First-principles data

optB88-vdW//rev-vdW-DF2 predicts that CHOH/MoSi2(10-11) (hexagonal phase, Si termination) (remark: the same calculation in rev-vdW-DF2 missed its lab check) has a formation energy (against CH4(g), H2O(g) and H2(g)) of 1.32 eV.